Relaxed structures from a DFT study of Ca on W's site in free-standing monolayer 2H-WS2

They can include metastable forms and reference structures, such as a clean host or a free molecule. Learned potentials proposed many of the starting structures, and made any amorphous part.

A slab (CaS72W35, charge -1, net moment 1 μB), relaxed in r2SCAN+rVV10:
108
Lattice="19.0199 0 0 -9.5099 16.4717 0 0 0 19" pbc="T T F"
S 6.344 1.832 7.938
S 9.512 1.832 7.935
S 12.675 1.832 7.937
S 0.006 2.061 7.91
S 4.761 4.573 7.937
S 7.928 4.574 7.937
S 11.094 4.576 7.936
S 14.26 4.578 7.937
S -1.604 4.658 7.935
S 1.607 4.671 7.927
S -3.171 7.341 7.929
S 3.178 7.343 7.931
S 6.345 7.317 7.936
S 9.512 7.318 7.937
S 12.679 7.317 7.935
S 0.003 7.357 7.928
S -4.73 10.043 7.93
S 4.74 10.048 7.931
S -1.573 10.065 7.929
S 1.582 10.067 7.929
S 7.929 10.061 7.937
S 11.095 10.061 7.938
S -6.255 12.738 7.926
S 6.269 12.744 7.928
S -3.126 12.785 7.928
S 0.007 12.8 7.929
S 3.14 12.791 7.928
S -7.694 15.423 7.9
S 7.729 15.436 7.91
S -4.649 15.518 7.926
S -1.553 15.546 7.93
S 1.567 15.547 7.929
S 4.674 15.531 7.934
S 3.146 1.806 7.971
S 15.859 1.825 7.957
S 9.518 12.842 7.97
W 4.752 2.742 9.499
W 7.929 2.744 9.499
W 11.094 2.747 9.499
W 14.264 2.745 9.499
W -1.598 2.846 9.5
W 1.572 2.874 9.5
W -3.186 5.531 9.499
W 3.191 5.53 9.5
W 6.344 5.488 9.499
W 9.511 5.489 9.499
W 12.677 5.49 9.499
W 0.004 5.553 9.499
W -4.75 8.231 9.499
W 4.757 8.234 9.499
W 7.928 8.233 9.499
W 11.097 8.232 9.499
W -1.582 8.251 9.499
W 1.588 8.253 9.499
W -6.306 10.939 9.499
W 6.316 10.942 9.499
W -3.147 10.965 9.499
W 0.005 10.978 9.498
W 3.157 10.97 9.499
W 9.511 10.984 9.5
W -7.797 13.65 9.5
W -4.689 13.688 9.499
W -1.56 13.714 9.498
W 1.573 13.716 9.499
W 4.703 13.692 9.499
W 7.809 13.673 9.5
W -6.21 16.396 9.5
W 6.247 16.432 9.5
Ca -9.489 16.46 9.5
W -3.117 16.463 9.499
W 0.006 16.469 9.499
W 3.126 16.465 9.499
S 3.146 1.806 11.028
S 15.859 1.825 11.042
S 9.518 12.841 11.029
S 6.344 1.831 11.06
S 9.512 1.832 11.062
S 12.674 1.832 11.061
S 0.005 2.061 11.09
S 4.761 4.573 11.062
S 7.928 4.574 11.061
S 11.094 4.576 11.062
S 14.26 4.578 11.061
S -1.604 4.659 11.064
S 1.607 4.671 11.072
S -3.171 7.341 11.068
S 3.178 7.343 11.067
S 6.345 7.317 11.062
S 9.512 7.318 11.061
S 12.679 7.317 11.062
S 0.003 7.357 11.07
S -4.73 10.043 11.068
S 4.739 10.048 11.067
S -1.572 10.065 11.068
S 1.582 10.068 11.068
S 7.929 10.061 11.062
S 11.096 10.06 11.06
S -6.254 12.737 11.073
S 6.268 12.744 11.071
S -3.126 12.785 11.069
S 0.007 12.8 11.068
S 3.14 12.791 11.07
S -7.693 15.422 11.1
S 7.729 15.436 11.09
S -4.648 15.518 11.073
S -1.553 15.546 11.067
S 1.567 15.547 11.068
S 4.673 15.531 11.064

A slab (CaS72W35, charge -1, net moment 3 μB), relaxed in r2SCAN+rVV10:
108
Lattice="19.0199 0 0 -9.5099 16.4717 0 0 0 19" pbc="T T F"
S 6.342 1.834 7.945
S 9.509 1.835 7.94
S 12.676 1.835 7.938
S 0.002 2.064 7.887
S 4.759 4.577 7.945
S 7.926 4.577 7.944
S 11.093 4.578 7.941
S 14.261 4.579 7.94
S -1.601 4.665 7.93
S 1.603 4.664 7.933
S -3.175 7.345 7.936
S 3.175 7.343 7.939
S 6.342 7.319 7.942
S 9.509 7.32 7.942
S 12.677 7.321 7.939
S 0 7.358 7.936
S -4.738 10.052 7.936
S -1.579 10.07 7.935
S 1.579 10.07 7.935
S 4.738 10.05 7.936
S 7.926 10.062 7.941
S 11.094 10.063 7.941
S -6.272 12.754 7.931
S -3.139 12.794 7.935
S -0.001 12.805 7.934
S 3.138 12.793 7.932
S 6.273 12.752 7.927
S -7.721 15.441 7.888
S 7.727 15.442 7.882
S -4.67 15.529 7.932
S 4.671 15.528 7.925
S -1.564 15.551 7.937
S 1.563 15.551 7.934
S 3.148 1.818 7.974
S 15.873 1.82 7.966
S 9.511 12.837 7.968
Ca 0.001 0.001 9.496
W 9.51 0.001 9.503
W 4.754 2.746 9.508
W 7.927 2.747 9.506
W 11.093 2.747 9.502
W 14.266 2.746 9.5
W -1.585 2.871 9.502
W 1.585 2.87 9.506
W -3.185 5.529 9.503
W 0 5.55 9.505
W 3.186 5.529 9.507
W 6.342 5.493 9.507
W 9.51 5.491 9.504
W 12.678 5.493 9.502
W -4.755 8.237 9.503
W 4.755 8.237 9.505
W 7.925 8.234 9.504
W 11.095 8.234 9.503
W -1.586 8.255 9.504
W 1.586 8.255 9.505
W 6.316 10.95 9.502
W -6.315 10.95 9.503
W -3.155 10.972 9.504
W 0 10.982 9.503
W 3.155 10.972 9.503
W 9.51 10.983 9.502
W -7.818 13.664 9.503
W -4.705 13.699 9.504
W -1.569 13.719 9.504
W 1.569 13.719 9.501
W 4.705 13.699 9.499
W 7.818 13.666 9.5
W -6.23 16.41 9.506
W 6.234 16.41 9.497
W -3.13 16.467 9.506
W 3.13 16.467 9.499
S 3.147 1.818 11.04
S 15.872 1.817 11.032
S 9.508 12.838 11.036
S 6.344 1.834 11.069
S 9.512 1.834 11.067
S 12.678 1.833 11.062
S -0.002 2.058 11.118
S 4.759 4.578 11.07
S 7.927 4.577 11.068
S 11.094 4.576 11.065
S 14.261 4.577 11.064
S -1.603 4.663 11.077
S 1.601 4.664 11.08
S -3.176 7.344 11.071
S 3.175 7.345 11.073
S 6.343 7.321 11.069
S 9.51 7.32 11.066
S 12.677 7.32 11.067
S 0 7.359 11.074
S -4.739 10.052 11.071
S -1.579 10.071 11.072
S 1.579 10.072 11.072
S 4.739 10.053 11.071
S 7.926 10.064 11.065
S 11.093 10.063 11.065
S -6.273 12.754 11.077
S -3.138 12.794 11.073
S 0.001 12.806 11.071
S 3.139 12.795 11.07
S 6.273 12.755 11.073
S -7.728 15.443 11.117
S 7.728 15.444 11.112
S -4.67 15.527 11.08
S 4.673 15.529 11.072
S -1.562 15.55 11.071
S 1.565 15.551 11.068

A slab (CaS72W35, charge -1, net moment 1 μB), relaxed in HSE06:
108
Lattice="18.9535 0 0 -9.4768 16.4142 0 0 0 19" pbc="T T F"
S 6.321 1.827 7.944
S 9.476 1.828 7.942
S 12.627 1.828 7.944
S 0.001 2.065 7.91
S -1.601 4.647 7.939
S 4.742 4.561 7.942
S 7.898 4.561 7.943
S 11.052 4.562 7.942
S 14.207 4.565 7.944
S 1.598 4.659 7.932
S -3.163 7.318 7.936
S -0.001 7.334 7.934
S 3.163 7.32 7.937
S 6.32 7.294 7.943
S 9.476 7.294 7.943
S 12.632 7.294 7.942
S -4.717 10.011 7.937
S -1.571 10.033 7.936
S 1.573 10.035 7.936
S 4.719 10.014 7.937
S 7.897 10.027 7.943
S 11.054 10.027 7.944
S -6.236 12.696 7.932
S -3.119 12.743 7.935
S 3.125 12.748 7.935
S 6.242 12.701 7.933
S 0.003 12.758 7.936
S -7.664 15.367 7.901
S 7.69 15.381 7.911
S -4.635 15.466 7.931
S -1.551 15.494 7.937
S 1.558 15.494 7.936
S 4.652 15.477 7.94
S 3.135 1.804 7.976
S 15.801 1.82 7.965
S 9.482 12.797 7.977
W 9.48 -0.001 9.501
W 4.736 2.736 9.5
W 7.899 2.738 9.501
W 11.052 2.74 9.501
W 14.21 2.738 9.501
W -1.594 2.845 9.5
W 1.568 2.869 9.5
W -3.179 5.514 9.501
W 0.001 5.536 9.501
W 3.177 5.513 9.5
W 6.319 5.472 9.501
W 9.475 5.472 9.501
W 12.63 5.473 9.501
W -4.737 8.205 9.501
W -1.58 8.225 9.501
W 1.579 8.226 9.501
W 4.737 8.208 9.501
W 7.897 8.205 9.501
W 11.055 8.205 9.501
W -6.287 10.903 9.501
W -3.14 10.929 9.501
W 0.001 10.942 9.501
W 3.142 10.933 9.501
W 6.291 10.906 9.501
W 9.474 10.945 9.501
W -7.773 13.602 9.501
W -4.676 13.643 9.501
W 4.683 13.645 9.502
W 7.777 13.622 9.501
W -1.558 13.668 9.501
W 1.564 13.67 9.501
W -6.189 16.343 9.5
Ca -9.458 16.404 9.499
W -3.109 16.408 9.501
W 3.112 16.41 9.502
W 6.216 16.372 9.501
S 3.135 1.804 11.024
S 15.802 1.82 11.037
S 9.482 12.797 11.025
S 6.32 1.828 11.057
S 9.476 1.828 11.06
S 12.627 1.828 11.059
S 0.001 2.064 11.089
S -1.601 4.647 11.062
S 4.742 4.561 11.058
S 7.898 4.561 11.058
S 11.052 4.562 11.06
S 14.207 4.565 11.059
S 1.598 4.658 11.069
S -3.163 7.318 11.066
S -0.001 7.334 11.067
S 3.164 7.32 11.064
S 6.32 7.293 11.059
S 9.476 7.294 11.059
S 12.632 7.294 11.06
S -4.717 10.011 11.065
S -1.571 10.033 11.066
S 1.573 10.034 11.066
S 4.719 10.014 11.065
S 7.897 10.027 11.059
S 11.054 10.027 11.058
S -6.236 12.696 11.07
S -3.119 12.743 11.067
S 3.125 12.747 11.068
S 6.242 12.701 11.069
S 0.003 12.758 11.066
S -7.665 15.369 11.099
S 7.691 15.381 11.09
S -4.636 15.467 11.07
S -1.551 15.494 11.065
S 1.558 15.494 11.066
S 4.652 15.477 11.063

A slab (CaS72W35, charge -1, net moment 3 μB), relaxed in HSE06:
108
Lattice="18.9535 0 0 -9.4768 16.4142 0 0 0 19" pbc="T T F"
S 6.321 1.826 7.946
S 9.476 1.827 7.944
S 12.632 1.827 7.944
S 0.001 2.063 7.89
S 4.743 4.561 7.946
S 7.899 4.56 7.946
S 11.055 4.561 7.945
S 14.211 4.562 7.944
S -1.596 4.651 7.933
S 1.597 4.651 7.934
S -3.163 7.318 7.94
S 0 7.334 7.938
S 3.164 7.318 7.94
S 6.321 7.293 7.945
S 9.477 7.293 7.945
S 12.633 7.294 7.944
S -4.721 10.015 7.94
S -1.573 10.035 7.938
S 1.573 10.034 7.938
S 4.721 10.015 7.939
S 7.898 10.026 7.945
S 11.056 10.026 7.945
S -6.247 12.707 7.933
S -3.126 12.747 7.938
S 3.125 12.747 7.936
S 6.248 12.706 7.932
S 0 12.759 7.938
S -7.689 15.383 7.891
S 7.691 15.383 7.888
S -4.651 15.471 7.934
S -1.557 15.495 7.94
S 1.557 15.495 7.939
S 4.651 15.471 7.931
S 3.138 1.811 7.977
S 15.817 1.811 7.975
S 9.477 12.792 7.975
Ca 0 0 9.497
W 9.477 0 9.502
W 4.739 2.736 9.504
W 7.9 2.737 9.503
W 11.054 2.737 9.502
W 14.215 2.736 9.501
W -1.581 2.866 9.501
W 1.581 2.866 9.503
W -3.174 5.511 9.502
W 0 5.532 9.503
W 3.175 5.51 9.504
W 6.32 5.473 9.504
W 9.477 5.471 9.503
W 12.634 5.473 9.502
W -4.738 8.207 9.503
W -1.58 8.226 9.503
W 1.581 8.226 9.503
W 4.738 8.207 9.503
W 7.897 8.204 9.503
W 11.056 8.204 9.503
W -6.292 10.91 9.503
W -3.143 10.932 9.503
W 0 10.943 9.503
W 3.143 10.932 9.502
W 6.292 10.91 9.502
W 9.477 10.942 9.502
W -7.785 13.612 9.502
W -4.685 13.648 9.503
W 4.686 13.648 9.501
W 7.786 13.612 9.501
W -1.562 13.67 9.503
W 1.563 13.67 9.502
W -6.204 16.35 9.503
W -3.117 16.408 9.503
W 3.118 16.408 9.501
W 6.205 16.35 9.499
S 3.137 1.811 11.029
S 15.817 1.81 11.026
S 9.476 12.792 11.028
S 6.322 1.826 11.061
S 9.478 1.827 11.061
S 12.633 1.826 11.059
S 0 2.06 11.112
S -1.596 4.65 11.072
S 1.596 4.65 11.072
S 4.743 4.561 11.061
S 7.9 4.56 11.061
S 11.055 4.56 11.06
S 14.211 4.561 11.059
S -3.164 7.318 11.066
S 0 7.334 11.068
S 3.164 7.318 11.067
S 6.321 7.294 11.062
S 9.477 7.293 11.06
S 12.633 7.293 11.061
S -4.721 10.015 11.066
S -1.573 10.035 11.067
S 1.573 10.035 11.067
S 4.721 10.016 11.066
S 7.898 10.027 11.06
S 11.056 10.027 11.06
S -6.248 12.707 11.072
S -3.125 12.747 11.068
S 3.126 12.748 11.067
S 6.248 12.707 11.07
S 0.001 12.759 11.067
S -7.693 15.384 11.111
S 7.693 15.384 11.11
S -4.651 15.471 11.072
S -1.556 15.495 11.066
S 1.558 15.495 11.065
S 4.653 15.472 11.07

A slab (CaS72W35, charge -1, net moment 1 μB), relaxed in HSE06:
108
Lattice="18.9535 0 0 -9.4768 16.4142 0 0 0 19" pbc="T T F"
S 6.328 1.828 7.942
S 9.479 1.828 7.943
S 12.633 1.828 7.946
S -0.001 2.065 7.909
S 1.602 4.649 7.937
S 4.748 4.566 7.941
S 7.904 4.563 7.942
S 11.057 4.561 7.945
S 14.213 4.562 7.945
S -1.598 4.659 7.932
S -3.163 7.321 7.939
S 0.001 7.335 7.935
S 3.164 7.319 7.935
S 6.323 7.295 7.942
S 9.479 7.295 7.944
S 12.635 7.294 7.945
S -4.718 10.015 7.939
S -1.572 10.035 7.938
S 1.571 10.034 7.937
S 4.717 10.012 7.938
S 7.9 10.027 7.945
S 11.058 10.027 7.944
S -6.24 12.701 7.933
S -3.123 12.748 7.936
S 3.118 12.744 7.937
S 6.235 12.696 7.933
S -0.002 12.758 7.938
S -7.689 15.381 7.91
S 7.663 15.368 7.901
S -4.649 15.477 7.939
S -1.556 15.495 7.937
S 1.552 15.494 7.939
S 4.635 15.467 7.933
S 3.153 1.82 7.963
S 15.818 1.804 7.977
S 9.472 12.797 7.977
W 9.475 0 9.503
W 4.744 2.739 9.499
W 7.903 2.74 9.501
W 11.055 2.738 9.503
W 14.219 2.737 9.502
W 1.595 2.846 9.498
W -1.568 2.869 9.5
W -3.176 5.514 9.502
W 0 5.537 9.5
W 3.18 5.515 9.499
W 6.325 5.474 9.5
W 9.48 5.473 9.502
W 12.636 5.473 9.503
W -4.735 8.208 9.503
W -1.578 8.227 9.502
W 1.581 8.225 9.501
W 4.738 8.206 9.501
W 7.899 8.205 9.501
W 11.057 8.206 9.503
W -6.289 10.906 9.502
W -3.141 10.934 9.503
W -0.001 10.942 9.503
W 3.14 10.929 9.502
W 6.288 10.903 9.502
W 9.48 10.945 9.502
W -7.776 13.622 9.5
W -4.681 13.646 9.502
W 4.676 13.642 9.503
W 7.772 13.602 9.501
W -1.563 13.671 9.503
W 1.559 13.669 9.504
W 6.189 16.344 9.501
W -6.215 16.372 9.499
W -3.111 16.411 9.501
W 3.11 16.408 9.503
Ca 9.459 16.404 9.497
S 3.152 1.821 11.033
S 15.82 1.804 11.025
S 9.472 12.798 11.025
S 6.326 1.829 11.058
S 9.478 1.829 11.061
S 12.634 1.828 11.06
S 0 2.063 11.087
S 1.603 4.647 11.061
S 4.747 4.565 11.057
S 7.902 4.563 11.06
S 11.056 4.562 11.061
S 14.213 4.562 11.061
S -1.596 4.658 11.069
S -3.162 7.32 11.066
S 0.002 7.334 11.068
S 3.164 7.317 11.065
S 6.322 7.294 11.06
S 9.478 7.295 11.06
S 12.635 7.295 11.061
S -4.718 10.015 11.067
S -1.572 10.034 11.068
S 1.572 10.032 11.067
S 4.718 10.01 11.066
S 7.9 10.027 11.058
S 11.057 10.028 11.06
S -6.241 12.703 11.07
S -3.125 12.749 11.069
S 3.119 12.743 11.069
S 6.237 12.696 11.071
S -0.002 12.758 11.069
S -7.69 15.383 11.087
S 7.666 15.369 11.099
S -4.651 15.479 11.062
S -1.558 15.496 11.067
S 1.552 15.495 11.068
S 4.637 15.467 11.072

A slab (CaS72W35, charge -2), relaxed in r2SCAN+rVV10:
108
Lattice="19.0199 0 0 -9.5099 16.4717 0 0 0 19" pbc="T T F"
S 6.346 1.832 7.937
S 9.512 1.833 7.935
S 12.679 1.833 7.937
S 0.002 2.071 7.912
S 4.76 4.578 7.937
S 7.928 4.577 7.936
S 11.096 4.577 7.936
S 14.264 4.578 7.937
S -1.603 4.67 7.93
S 1.607 4.669 7.931
S -3.171 7.347 7.929
S 3.176 7.347 7.929
S 6.344 7.321 7.936
S 9.512 7.32 7.936
S 12.68 7.32 7.935
S 0.002 7.362 7.927
S -4.732 10.051 7.929
S -1.575 10.071 7.928
S 1.58 10.071 7.928
S 4.737 10.051 7.929
S 7.927 10.063 7.937
S 11.098 10.063 7.937
S -6.267 12.749 7.931
S 6.272 12.748 7.931
S -3.133 12.792 7.927
S 0.002 12.804 7.928
S 3.137 12.792 7.927
S -7.714 15.437 7.912
S 7.72 15.437 7.912
S -4.662 15.528 7.93
S -1.559 15.548 7.929
S 1.563 15.548 7.929
S 4.666 15.528 7.93
S 3.154 1.82 7.965
S 15.872 1.819 7.965
S 9.512 12.834 7.964
Ca 0.003 0.001 9.5
W 4.754 2.744 9.498
W 7.929 2.747 9.498
W 11.096 2.747 9.497
W 14.271 2.744 9.498
W -1.584 2.865 9.499
W 1.591 2.863 9.5
W -3.184 5.537 9.498
W 3.188 5.537 9.498
W 6.344 5.492 9.498
W 9.512 5.491 9.497
W 12.681 5.492 9.497
W 0.002 5.559 9.498
W -4.75 8.239 9.498
W 4.754 8.239 9.498
W 7.927 8.235 9.498
W 11.097 8.235 9.498
W -1.583 8.257 9.498
W 1.587 8.257 9.498
W -6.306 10.945 9.498
W 6.311 10.945 9.498
W -3.15 10.971 9.498
W 0.002 10.982 9.498
W 3.154 10.972 9.498
W 9.512 10.986 9.498
W -7.822 13.666 9.5
W -4.694 13.694 9.498
W -1.565 13.717 9.498
W 1.569 13.717 9.498
W 4.699 13.694 9.499
W 7.827 13.666 9.5
W -6.234 16.416 9.5
W 6.239 16.415 9.5
W -3.12 16.464 9.498
W 0.002 16.469 9.498
W 3.124 16.464 9.498
S 3.155 1.821 11.034
S 15.871 1.82 11.033
S 9.513 12.832 11.035
S 6.346 1.833 11.059
S 9.513 1.833 11.06
S 12.679 1.833 11.059
S 0.002 2.073 11.088
S 4.761 4.579 11.059
S 7.929 4.577 11.059
S 11.096 4.577 11.059
S 14.264 4.578 11.059
S -1.603 4.671 11.067
S 1.607 4.67 11.067
S -3.171 7.348 11.067
S 3.176 7.348 11.067
S 6.344 7.32 11.06
S 9.512 7.32 11.059
S 12.68 7.32 11.06
S 0.002 7.363 11.069
S -4.732 10.051 11.067
S -1.575 10.071 11.067
S 1.58 10.071 11.067
S 4.737 10.051 11.067
S 7.927 10.062 11.059
S 11.098 10.062 11.059
S -6.266 12.748 11.067
S 6.271 12.748 11.067
S -3.132 12.791 11.069
S 0.002 12.803 11.067
S 3.137 12.791 11.069
S -7.713 15.437 11.088
S 7.719 15.437 11.088
S -4.661 15.528 11.067
S -1.558 15.548 11.067
S 1.563 15.548 11.067
S 4.665 15.528 11.067

A slab (CaS72W35, charge -2, net moment 2 μB), relaxed in r2SCAN+rVV10:
108
Lattice="19.0199 0 0 -9.5099 16.4717 0 0 0 19" pbc="T T F"
S 6.34 1.829 7.938
S 9.51 1.83 7.937
S 12.681 1.829 7.938
S 0.001 2.075 7.882
S 4.755 4.573 7.939
S 7.925 4.573 7.938
S 11.096 4.573 7.938
S 14.265 4.573 7.939
S -1.6 4.671 7.924
S 1.601 4.671 7.924
S -3.174 7.347 7.932
S 3.175 7.347 7.932
S 6.341 7.317 7.937
S 9.51 7.316 7.937
S 12.68 7.317 7.937
S 0 7.364 7.929
S -4.74 10.056 7.931
S -1.579 10.073 7.93
S 1.58 10.073 7.93
S 4.74 10.055 7.93
S 7.923 10.057 7.939
S 11.098 10.057 7.939
S -6.292 12.763 7.935
S -3.142 12.793 7.93
S 0 12.804 7.93
S 3.143 12.793 7.93
S 6.292 12.762 7.935
S -7.737 15.455 7.893
S -4.673 15.525 7.927
S -1.564 15.547 7.932
S 1.565 15.547 7.932
S 4.673 15.525 7.927
S 7.737 15.454 7.892
S 3.14 1.814 7.972
S 15.881 1.814 7.972
S 9.51 12.808 7.952
Ca 0 0.017 9.5
W 4.75 2.739 9.5
W 7.925 2.743 9.499
W 11.095 2.743 9.499
W 14.271 2.74 9.5
W -1.585 2.882 9.5
W 1.586 2.882 9.5
W -3.182 5.533 9.499
W 3.183 5.533 9.499
W 6.34 5.489 9.499
W 9.51 5.488 9.499
W 12.681 5.489 9.499
W 0 5.557 9.499
W -4.754 8.24 9.499
W 4.755 8.24 9.499
W 7.925 8.229 9.499
W 11.096 8.229 9.499
W -1.586 8.259 9.499
W 1.586 8.259 9.499
W -6.313 10.952 9.499
W -3.156 10.973 9.499
W 0 10.983 9.499
W 3.157 10.973 9.499
W 6.314 10.952 9.499
W 9.51 10.975 9.5
W -7.869 13.661 9.5
W -4.707 13.699 9.5
W -1.57 13.716 9.499
W 1.571 13.716 9.499
W 4.707 13.699 9.499
W 7.869 13.66 9.5
W -6.245 16.395 9.5
W 6.245 16.394 9.5
W -3.13 16.462 9.499
W 0 16.468 9.499
W 3.131 16.462 9.5
S 3.14 1.814 11.028
S 15.881 1.814 11.028
S 9.51 12.808 11.048
S 6.34 1.829 11.061
S 9.51 1.83 11.062
S 12.681 1.829 11.061
S 0.001 2.075 11.118
S 4.756 4.574 11.06
S 7.925 4.573 11.06
S 11.096 4.573 11.06
S 14.265 4.574 11.06
S -1.6 4.671 11.075
S 1.601 4.671 11.075
S -3.174 7.347 11.067
S 3.175 7.347 11.066
S 6.341 7.317 11.061
S 9.51 7.316 11.061
S 12.68 7.318 11.061
S 0 7.364 11.069
S -4.739 10.055 11.068
S -1.579 10.073 11.068
S 1.58 10.073 11.068
S 4.74 10.055 11.068
S 7.923 10.057 11.06
S 11.098 10.057 11.06
S -6.291 12.763 11.064
S -3.142 12.793 11.069
S 0 12.804 11.068
S 3.143 12.793 11.069
S 6.292 12.762 11.064
S -7.737 15.455 11.107
S -4.672 15.525 11.072
S -1.564 15.547 11.066
S 1.565 15.547 11.066
S 4.673 15.525 11.073
S 7.737 15.453 11.107

A slab (CaS72W35, charge -2), relaxed in HSE06:
108
Lattice="18.9535 0 0 -9.4768 16.4142 0 0 0 19" pbc="T T F"
S 6.323 1.825 7.945
S 9.477 1.826 7.943
S 12.632 1.826 7.944
S 0 2.073 7.918
S 4.742 4.562 7.945
S 7.899 4.56 7.944
S 11.055 4.56 7.944
S 14.212 4.562 7.944
S -1.6 4.654 7.937
S 1.6 4.654 7.938
S -3.163 7.321 7.936
S 0 7.336 7.935
S 3.162 7.321 7.937
S 6.319 7.294 7.944
S 9.477 7.293 7.944
S 12.634 7.294 7.944
S -4.718 10.015 7.936
S -1.572 10.035 7.936
S 1.572 10.035 7.936
S 4.717 10.015 7.936
S 7.896 10.026 7.945
S 11.057 10.026 7.945
S -6.246 12.701 7.938
S -3.124 12.746 7.935
S 3.124 12.746 7.934
S 6.247 12.702 7.937
S 0 12.758 7.936
S -7.681 15.378 7.919
S 7.683 15.378 7.917
S -4.646 15.473 7.938
S -1.555 15.492 7.936
S 1.555 15.492 7.936
S 4.646 15.473 7.936
S 3.143 1.814 7.972
S 15.813 1.813 7.971
S 9.477 12.786 7.971
Ca -0.001 0 9.5
W 4.737 2.734 9.501
W 7.9 2.737 9.501
W 11.055 2.737 9.5
W 14.218 2.734 9.5
W -1.583 2.855 9.501
W 1.584 2.854 9.501
W -3.176 5.518 9.501
W 0 5.539 9.501
W 3.176 5.518 9.501
W 6.32 5.472 9.501
W 9.477 5.471 9.501
W 12.634 5.472 9.501
W -4.735 8.209 9.501
W -1.579 8.228 9.501
W 1.579 8.228 9.501
W 4.735 8.209 9.501
W 7.898 8.205 9.501
W 11.056 8.204 9.501
W -6.286 10.905 9.501
W -3.141 10.932 9.501
W 0 10.943 9.501
W 3.141 10.933 9.501
W 6.286 10.905 9.501
W 9.476 10.945 9.501
W -7.797 13.614 9.501
W -4.679 13.644 9.501
W 4.68 13.645 9.5
W 7.797 13.616 9.5
W -1.561 13.668 9.501
W 1.562 13.668 9.501
W -6.212 16.359 9.502
W -3.11 16.405 9.501
W 0 16.41 9.501
W 3.11 16.406 9.5
W 6.213 16.357 9.499
S 3.142 1.814 11.031
S 15.813 1.813 11.029
S 9.476 12.786 11.031
S 6.323 1.825 11.058
S 9.477 1.826 11.058
S 12.632 1.825 11.056
S 0 2.072 11.083
S 4.742 4.562 11.057
S 7.899 4.56 11.058
S 11.055 4.56 11.058
S 14.212 4.561 11.057
S -1.6 4.654 11.064
S 1.6 4.654 11.065
S -3.163 7.321 11.065
S 0 7.336 11.067
S 3.162 7.321 11.066
S 6.32 7.294 11.058
S 9.477 7.293 11.058
S 12.634 7.294 11.058
S -4.718 10.015 11.066
S -1.572 10.035 11.066
S 1.572 10.035 11.066
S 4.718 10.015 11.065
S 7.896 10.026 11.057
S 11.056 10.026 11.057
S -6.247 12.701 11.065
S -3.124 12.746 11.067
S 3.124 12.747 11.067
S 6.247 12.702 11.063
S 0 12.758 11.066
S -7.683 15.378 11.083
S 7.682 15.378 11.083
S -4.646 15.472 11.065
S -1.555 15.492 11.066
S 1.556 15.492 11.065
S 4.646 15.473 11.063

A slab (CaS72W35, charge -2, net moment 2 μB), relaxed in HSE06:
108
Lattice="18.9535 0 0 -9.4768 16.4142 0 0 0 19" pbc="T T F"
S 6.318 1.823 7.943
S 9.477 1.824 7.944
S 12.635 1.823 7.945
S 0 2.076 7.887
S 4.738 4.558 7.944
S 7.897 4.557 7.944
S 11.056 4.557 7.945
S 14.215 4.558 7.946
S -1.595 4.658 7.93
S 1.594 4.66 7.929
S -3.164 7.323 7.939
S 0 7.341 7.936
S 3.164 7.324 7.938
S 6.318 7.292 7.944
S 9.477 7.289 7.944
S 12.635 7.292 7.944
S -4.724 10.021 7.937
S -1.574 10.039 7.938
S 1.575 10.04 7.938
S 4.724 10.021 7.938
S 7.893 10.02 7.946
S 11.06 10.02 7.946
S -6.272 12.718 7.942
S -3.132 12.748 7.937
S 3.133 12.749 7.938
S 6.272 12.719 7.943
S 0.001 12.76 7.938
S -7.702 15.397 7.895
S 7.703 15.399 7.898
S -4.653 15.469 7.931
S -1.558 15.492 7.939
S 1.559 15.492 7.94
S 4.655 15.47 7.935
S 3.127 1.806 7.979
S 15.824 1.807 7.98
S 9.477 12.757 7.957
Ca 0.003 0.013 9.499
W 4.734 2.731 9.5
W 7.897 2.734 9.501
W 11.056 2.734 9.502
W 14.218 2.731 9.502
W -1.582 2.876 9.501
W 1.579 2.879 9.5
W -3.173 5.516 9.501
W 0 5.541 9.501
W 3.172 5.515 9.5
W 6.317 5.47 9.501
W 9.476 5.468 9.501
W 12.636 5.47 9.501
W -4.738 8.212 9.501
W -1.581 8.231 9.501
W 1.581 8.231 9.501
W 4.738 8.212 9.501
W 7.897 8.199 9.501
W 11.056 8.199 9.501
W -6.291 10.914 9.501
W -3.146 10.935 9.502
W 0 10.946 9.502
W 3.146 10.935 9.502
W 6.291 10.914 9.502
W 9.477 10.933 9.502
W -7.847 13.607 9.501
W 7.848 13.608 9.502
W -4.691 13.651 9.501
W -1.565 13.668 9.502
W 1.565 13.668 9.503
W 4.692 13.651 9.503
W -6.219 16.333 9.5
W 6.221 16.335 9.503
W -3.119 16.405 9.5
W 0 16.41 9.502
W 3.119 16.405 9.503
S 3.127 1.806 11.02
S 15.825 1.808 11.023
S 9.478 12.757 11.046
S 6.317 1.823 11.057
S 9.476 1.824 11.059
S 12.635 1.824 11.059
S 0 2.075 11.113
S 4.738 4.557 11.056
S 7.897 4.557 11.057
S 11.056 4.558 11.058
S 14.215 4.559 11.057
S -1.595 4.658 11.072
S 1.595 4.659 11.072
S -3.164 7.323 11.064
S 0 7.34 11.067
S 3.164 7.323 11.064
S 6.318 7.291 11.059
S 9.477 7.289 11.059
S 12.635 7.292 11.059
S -4.724 10.021 11.066
S -1.574 10.039 11.066
S 1.574 10.039 11.066
S 4.724 10.021 11.066
S 7.894 10.019 11.058
S 11.06 10.02 11.057
S -6.272 12.719 11.061
S -3.132 12.749 11.066
S 3.132 12.749 11.068
S 6.273 12.719 11.062
S 0 12.76 11.067
S -7.702 15.399 11.105
S 7.706 15.399 11.106
S -4.654 15.47 11.069
S -1.559 15.493 11.064
S 1.558 15.493 11.065
S 4.655 15.47 11.071
